dissociation of aqueous [Cr(C4H5O6)(H2O)4]²⁺ into [Cr(C4H4O6)(H2O)4]⁺ and H⁺, ligand, in any protonation state: L-tartrate
functional: PBE0-D3(BJ)/SMD//B3LYP-D4 with 12 explicit outer waters
remark: the same calculation in ωB97M-V/SMD missed its lab check; the method's mean absolute error on like measurements is 2.2 log units
pKa (25 °C): 0.0

aqueous deprotonation reaction [LaCl2(H2O)7]⁺ → [LaCl2(OH)(H2O)4] + H⁺ + 2 H2O
functional: PBE0-D3(BJ)/SMD//B3LYP-D4 with no outer waters and a literature proton hydration energy
remark: the same calculation in ωB97M-V/SMD missed its lab check; the method's mean absolute error on like measurements is 4.1 log units
pKa (25 °C): 12.9

ionization of [Au(C5H7O2)(H2O)] in water to its conjugate base [Au(C5H7O2)(OH)]⁻ and H⁺, ligand, in any protonation state: acetylacetonate
functional: DLPNO-CCSD(T)/CBS//B3LYP-D4 plus ωB97M-V/SMD solvation with no outer waters and a literature proton hydration energy
remark: the same calculation in ωB97M-V/SMD missed its lab check; the method's mean absolute error on like measurements is 4.4 log units
pKa (25 °C): 9.3

the aqueous equilibrium [Ag(NO3)(H2O)3] ⇌ [Ag(NO3)(OH)(H2O)]⁻ + H2O + H⁺, ligand, in any protonation state: nitrate
functional: r2SCAN-D4/SMD//B3LYP-D4 with 12 explicit outer waters
remark: the same calculation in ωB97M-V/SMD missed its lab check; the method's mean absolute error on like measurements is 2.6 log units
pKa (25 °C): 9.3

the aqueous equilibrium [Au(C3H3O4)(H2O)] ⇌ [Au(C3H3O4)(OH)]⁻ + H⁺, ligand, in any protonation state: malonate
functional: ωB97M-V/SMD//B3LYP-D4 with 12 explicit outer waters
remark: this method missed its lab check; the method's mean absolute error on like measurements is 1.6 log units
pKa (25 °C): 5.7
standard free energy of reaction (ΔG°_r, 25 °C): 32.6 kJ mol⁻¹

equilibrium between [Hg(C2H5NO2)(OH)]⁺ + H2O and [Hg(C2H4NO2)(OH)(H2O)] + H⁺ in water, ligand, in any protonation state: glycinate
functional: ωB97M-V/SMD//B3LYP-D4 with no outer waters and a literature proton hydration energy
remark: this method missed its lab check; the method's mean absolute error on like measurements is 4.1 log units
pKa (25 °C): 0.9
standard free energy of reaction (ΔG°_r, 25 °C): 4.9 kJ mol⁻¹

ionization equilibrium [Cr(C2O4)(H2O)4]⁺ ⇌ H⁺ + [Cr(C2O4)(OH)(H2O)3] in aqueous media, ligand, in any protonation state: oxalate
functional: ωB97M-V/SMD//B3LYP-D4 with 12 explicit outer waters
remark: this method missed its lab check; the method's mean absolute error on like measurements is 1.6 log units
pKa (25 °C): 4.1
standard free energy of reaction (ΔG°_r, 25 °C): 23.3 kJ mol⁻¹

ionization equilibrium [Pb(C6H5O2)(H2O)2]⁺ ⇌ H⁺ + [Pb(C6H4O2)(H2O)2] in aqueous media, ligand, in any protonation state: catecholate
functional: ωB97M-V/C-PCM//B3LYP-D4 with no outer waters and a literature proton hydration energy
remark: the same calculation in ωB97M-V/SMD missed its lab check
pKa (25 °C): -0.4

[CeCl2(H2O)6]²⁺ = [CeCl2(OH)(H2O)4]⁺ + H2O + H⁺ (aqueous)
functional: PBE0-D3(BJ)/SMD//B3LYP-D4 with 12 explicit outer waters
remark: the same calculation in ωB97M-V/SMD missed its lab check; the method's mean absolute error on like measurements is 2.2 log units
pKa (25 °C): -3.2

dissociation of aqueous [Pd(C2H7NO)(H2O)2]²⁺ into [Pd(C2H6NO)(H2O)2]⁺ and H⁺, ligand, in any protonation state: ethanolamine
functional: r2SCAN-D4/SMD//B3LYP-D4 with no outer waters and a literature proton hydration energy
remark: the same calculation in ωB97M-V/SMD missed its lab check; the method's mean absolute error on like measurements is 4.0 log units
pKa (25 °C): -1.2

[Hf(H3SiO4)(OH)(H2O)5]²⁺ = [Hf(H3SiO4)(OH)2(H2O)3]⁺ + H2O + H⁺ (aqueous), ligand, in any protonation state: silicate
functional: r2SCAN-D4/SMD//B3LYP-D4 with 12 explicit outer waters
remark: the same calculation in ωB97M-V/SMD missed its lab check; the method's mean absolute error on like measurements is 2.6 log units
pKa (25 °C): -1.7

dissociation of aqueous [Cr(C2HO4)(H2O)4]²⁺ into [Cr(C2O4)(H2O)4]⁺ and H⁺, ligand, in any protonation state: oxalate
functional: PBE0-D3(BJ)/SMD//B3LYP-D4 with no outer waters and a literature proton hydration energy
remark: the same calculation in ωB97M-V/SMD missed its lab check; the method's mean absolute error on like measurements is 4.1 log units
pKa (25 °C): -8.7